Calculated properties

Q: What does PW91 give for AuCu3Sn4 in Cmce (remark: doubtful)?
A: The density of electronic states g(E) within roughly 0.4 eV on either side of the Fermi level is 0.304 states/eV per atom.

Q: What does PW91 give for an Au substitutional in Ag (metallic silver) (12.5% Au substitution) (remark: doubtful: the k-mesh, or the interpolation on it, may be too coarse)?
A: The density of electronic states g(E) within roughly 0.4 eV on either side of the Fermi level is 0.296 states/eV per atom.

Task: estimate the LDA result for In2NAs in P3m1.
Answer: density of electronic states g(E) within roughly 0.4 eV on either side of the Fermi level 0.198 states/eV per atom

Task: estimate the PBE result for HfZn2Ge in P4/mmm.
Answer: density of electronic states g(E) within roughly 0.4 eV on either side of the Fermi level 0.345 states/eV per atom